Computed values

## substrate-free ZrO<sub>2</sub> film with a thickness of 6 cation layers, cut parallel to the (101) plane of the polar Pca21 crystal, polar axis [001], coverage of 3 H<sub>2</sub>O per 37 Å² on each face, with 1 H⁺ per 37 Å² shifted from the positive face to the negative face
r2SCAN+rVV10 results
remark: the same calculation in HSE06 missed its lab check; sensitive to the arrangement of H; the k-mesh can miss a band edge
ionisation energy I from bulk E<sub>v</sub> at the surface with positive bound charge: 5.45 eV

## Ge, point defect Ag<sub>Ge</sub>, at the experimental lattice constants, -2 charge state, spin-1/2, near-Cs symmetry
PBEsol on HSE06 geometries results
remark: probably depends on the cell's size; sensitive to the k-mesh
net spin magnetization summed over all Ag sites: 0.11 electrons
net spin magnetization summed over all Ge sites: 0.89 electrons

## reactant complex of the gas-phase reaction Hf(N(CH3)2)3Cp + Si(NH2)4 → Hf(N(CH3)2)2(NH2)Cp + Si(NH2)3(N(CH3)2), singlet; second reactant: a molecular model of an amino group; surface modeled: silicon nitride
ωB97M-V//ωB97X-D3(BJ) results
remark: not checked against measurements
enthalpy minus the summed enthalpies of the isolated reactants, all at 298 K: -29.4 kJ/mol

## low-density a-InGaZnO<sub>4</sub> model with ρ = 4.75 g·cm⁻³, O atom (neighbours Zn at 1.92 Å (which has 4 O), In at 2.12 Å (4 O), In at 2.31 Å (4 O), In at 2.32 Å (6 O); 3.49 Å from the defect) at an O vacancy holding one H (charge 0; as H on metal; the missing O was bonded to 3 In; nearest metals In at 2.3 Å, In at 2.3 Å, In at 3.0 Å, Zn at 3.2 Å and Ga at 3.2 Å)
r2SCAN results
remark: a learned potential made the glass; this form is never the stable one in HSE06
local s spin magnetization inside the PAW sphere: 0.012 electrons
p contribution to the atom's net spin in its projector augmented-wave (PAW) sphere: 0.083 electrons

## indium zinc oxide (amorphous, 1 In per 1 Zn), O atom (neighbours Zn at 2.10 Å (which has 4 O), In at 2.19 Å (5 O), Zn at 2.21 Å (5 O), In at 2.30 Å (6 O); 2.35 Å from the defect) at an O vacancy (charge +2; the missing O was bonded to 2 In and 2 Zn; nearest metals Zn at 2.1 Å, In at 2.3 Å, Zn at 2.5 Å, In at 3.0 Å and In at 3.6 Å)
LAK on r2SCAN geometries results
remark: such values missed their lab check; a learned potential made the glass; includes a lasting rearrangement of the glass
C_Q(¹⁷O): 2.39 MHz
quadrupole asymmetry parameter η: 0.58

## orthorhombic GeSe, point defect Cr<sub>i</sub>, under the most favourable growth conditions for the dopant, Δμ_Cr = -1.56 eV relative to the elemental phase
r2SCAN+rVV10 with HSE06 band edges results
remark: a lower state may be missing; not checked against measurements
E<sub>f</sub>(q = -1, E<sub>F</sub> = E<sub>VBM</sub>): 3.95 eV

## the aqueous equilibrium [CeF4(H2O)3]⁻ ⇌ [CeF4(OH)(H2O)]²⁻ + H2O + H⁺
PBE0-D3(BJ)/SMD//B3LYP-D4 with no outer waters and a literature proton hydration energy results
remark: the same calculation in ωB97M-V/SMD missed its lab check; the method's mean absolute error on like measurements is 4.1 log units
pKa value at 25 °C: 16.2

## a-SiC:H with 42 at.% H (modeled as Si<sub>40</sub>C<sub>44</sub>H<sub>60</sub>), reaction Si-C + CH3OH → Si-OCH3 + H-C of one molecule with one Si-C bond, for cleavage of one typical Si–C bond of length 1.89 Å, Si center bound to 4 C, departing C bound to 2 H and 2 Si, angles at C of 105°, 107° and 115° to the bond
r2SCAN on r2SCAN+rVV10 geometries results
remark: the same calculation in r2SCAN+rVV10 missed its lab check on reaction energies; the glass is a bond-switching model; other bonds change too
overall reaction energy from the free gas molecule and guest-free glass to the product (negative if downhill): 1.78 eV

## amorphous SiO<sub>2</sub> surface with 1.4 free OH/nm², etch step (*O)2SiF2 + HF(g) + NH3(g) → (*O)SiF3 + *OH + NH3(g) (HF breaking the Si-O back bond, with NH3 as the proton's relay; once the site has reacted with 1 HF), at the Si atom initially bonded to two F (1.58, 1.58 Å) and two O (1.59, 1.61 Å), 1.59 Å bond cleaved, 1.45 nm² surface cell
transition-state theory on r2SCAN+rVV10 results
remark: this method missed its lab check on barriers; a barrierless path may exist; one patch of a glass that a learned potential made; one site of one small amorphous model; other bonds change too; the products lie above the transition state; the saddle may be that of another motion; the surface is metastable, as it has a lower form
log10 of the barrier-crossing rate constant in s⁻¹, from an intermediate, at 25 °C: 2.1
log10 of the barrier-crossing rate constant in s⁻¹, from an intermediate, at 250 °C: 7.4
log10 of the barrier-crossing rate constant in s⁻¹, from an intermediate, at 600 °C: 10.2

## beta-Ga<sub>2</sub>O<sub>3</sub>, point defect Nb<sub>Ga</sub>, octahedrally coordinated Ga site, +1 charge state, 1 unpaired electron, free-carrier scattering excluded, defect density 1×10²⁰ /cm³
PBEsol (partly with r2SCAN force constants) + T-matrix and Boltzmann transport results
remark: the same calculation in r2SCAN missed its lab check on dopants that give free carriers; the defect's scattering is probably a little low; leaves out scattering by the defect's spin or reorientation; the longest shear waves are probably too slow
average rate of phonon scattering by defects at 1 THz from bond-stiffness changes alone: 0.10 ns⁻¹

## Mo2C in Pbcn, B trapped at a vacancy of C
PBEsol on rescaled r2SCAN geometries results
remark: not checked against measurements
common logarithm of the vacancy content per matrix atom that puts half of the B in B–vacancy complexes at 100 °C: -23.2
common logarithm of the vacancy content per matrix atom that puts half of the B in B–vacancy complexes at 400 °C: -13.0
common logarithm of the vacancy content per matrix atom that puts half of the B in B–vacancy complexes at 800 °C: -8.3

## wurtzite AlN in P63mc, O on N's site next to Ti on Al's site, charge +1, spin 1/2, about Cs symmetry, nucleus: Ti with 3 N at 1.94 to 2.07 Å and 1 O at 2.10 Å, part of the defect and with the most spin
DD-PBE0 on HSE06 geometries results
local spin population from Voronoi analysis: 0.885 electrons

## aminated monoclinic HfO<sub>2</sub>(001) with 3.8 × 10¹⁴ cm⁻² bridging NH<sub>2</sub> and 3.8 × 10¹⁴ cm⁻² bridging OH, N atom (in F2N; bonded to 2 F, and to N of the surface) of reacted NF3 (split into F2N (on N) and F (on Hf)), 0.95 nm⁻² coverage
HSE06 ΔSCF on r2SCAN+rVV10 geometries results
remark: not checked against measurements; the surface is metastable, as it has a lower form; other products may be lower; less sure, as electrons probably drifted into a level that the hole pulls down
XPS chemical shift of N 1s vs. N bonded to 3 F in NF<sub>3</sub>(g): -4.15 eV

## BN in F-43m, N on B's site, charge +1, spin 1/2, about C3v symmetry
PBEsol on HSE06 geometries results
net spin magnetization summed over all B sites: 0.07 electrons
net spin magnetization summed over all N sites: 0.93 electrons

## IrH(CO)<sub>4</sub>* dissociation into IrH(CO)<sub>3</sub>* and CO* on Ir(111) with 5.8 preadsorbed NH per nm², surface cell area 1.03 nm²
harmonic transition-state theory on rev-vdW-DF2 results
remark: this method missed its lab check on clean surfaces' barriers; the layer rearranges into a higher form than its reference, and a lower one may exist; an earlier saddle may be higher; may be too fast, as any rise to the separated fragments isn't counted
log10 of the probability of reaction per impinging gas molecule at 300 °C, provided the layer does not block it: 0.0

## hydroxylated (0001) surface of α-Al<sub>2</sub>O<sub>3</sub> with a bridging OH density of 15.3 nm⁻², reaction O-H* + (O)2BCl* → (O)3B* + HCl (later ligand exchange; following O-H* + BCl3 → O-BCl2* + HCl and then O-H* + O-BCl2* → (O)2BCl* + HCl; the grafted B is bonded to two O and one OH of the surface), 1.37 nm² surface cell
r2SCAN+rVV10 results
remark: this method missed its lab check on barriers
activation energy E<sub>a</sub>: 0.22 eV
reverse barrier from the adsorbed products: 0.37 eV
energetic span of the reaction path, desorption included (largest rise from any state to a later one): 0.54 eV

## TiCpCl3 adsorbed on Si/Ti-terminated C54-TiSi2(131) (axes a < b < c)
optB88-vdW//rev-vdW-DF2 results
remark: the same calculation in rev-vdW-DF2 missed its lab check on binding energies; some starts fell apart, so it may be short-lived
G<sub>ads</sub> (harmonic), 10 Pa, 200 °C: -1.44 eV
G<sub>ads</sub> (harmonic), 10 Pa, 300 °C: -1.16 eV
G<sub>ads</sub> (harmonic), 10 Pa, 400 °C: -0.87 eV

## wurtzite Al<sub>0.67</sub>Sc<sub>0.33</sub>N(0001) capacitor with short-circuited Mo(110) electrodes, 8 cation planes thick, ordered alloy with zigzag chains of the rarer cation, bcc Mo strained to fit the film, single domain, with Ti in place of the metal of the electrode's first plane at its top interface, polarized toward the top interface
RPBE on r2SCAN+rVV10 geometries results
remark: not checked against measurements; an interface reacted
top-interface electron Schottky barrier shift with respect to the unmodified interface: -0.53 eV

## IrF<sub>6</sub> + H<sub>2</sub>O<sub>2</sub> → Ir(OOH)F<sub>5</sub> + HF protolysis transition state in the gas phase, multiplicity 4
ωB97X-D3(BJ) results
distance between the H and F atoms of the bond being made: 0.94 Å
MBO of the forming H–F bond: 0.92

## Mo(CH2CHCH2)Cp(CO)2 adsorbed on Mo(110) precovered with 11.4 O per nm², 1.75 nm² cell
rev-vdW-DF2 results
remark: the layer rearranges into a higher form than its reference, and a lower one may exist; the layer has a lower arrangement that the search missed
Bader charge on the adsorbate (net): -1.35 e
ΔΦ (after minus before adsorption): -1.05 eV
top harmonic vibrational frequency of the adsorbed species: 3169 cm^-1

## breaking of the Hf–O bond of cluster Hf(OH)<sub>3</sub>–OTi(OH)<sub>3</sub> (model of doped or mixed HfO<sub>2</sub>) by HF with H<sub>3</sub>O⁺ in water, reactants plus 3 explicit H2O, preformed etchant complex conc. 1 M, incoming group attaches to the metal first
ωB97M-V/C-PCM//B3LYP-D4 results
remark: this method missed its lab check; the change with temperature is unreliable; the metal has fewer neighbors than in many solids, so may react far more easily than its film; the metal may hold too few waters; ωB97M-V's barriers on metals are below measured ones; forms with a further bridge, which can be much lower, were left out
log10 of the pseudo-first-order Eyring rate constant per bond in s⁻¹ at 80 °C and 1 mol/L preassociated etchant: 0.7

## ZnO, S<sub>O</sub>-Cu<sub>Zn</sub> pair, charge +2, C1 symmetry, local vibrational mode: the highest of 3 found about its light atoms, mainly a stretch of O-S
r2SCAN results
remark: its lab check passed, but had no case like this
harmonic wavenumber ν̃: 715 cm^-1
vibrational frequency in the harmonic approximation with the defect's sulfur-32 replaced by sulfur-34: 708 cm^-1
ω<sub>harm</sub> (¹⁶O→¹⁸O, one O at 1.66 Å from defect S): 688 cm^-1

## amorphous phase of In<sub>2</sub>O<sub>3</sub>, one H2 molecule, at one cell's bottleneck, in a ring of 3 In and 3 O atoms, centred 1.84 Å from the nearest atom of the undisturbed glass, closest contact H to O 1.87 Å
PBE0-D3(BJ) on r2SCAN+rVV10 geometries results
remark: not checked against measurements; a learned potential made the glass; for the intact gas, which may also react with the glass; a lower path may be missing
gas permeation barrier, taken as the maximum insertion energy along the easiest path through the glass with respect to the free gas: 2.10 eV
bottleneck energy of the easiest diffusion path through the glass, relative to the most stable site: 1.81 eV

## Sn substituting for Si at the (211) twin boundary in C11b WSi2, substituting for Si 2.0 Å from the boundary plane, one solute atom per 0.85 nm²
r2SCAN results
remark: not checked against measurements
bulk-to-segregation-site energy difference for the solute, substitutional in bulk WSi<sub>2</sub> as reference (negative = exothermic segregation): 0.15 eV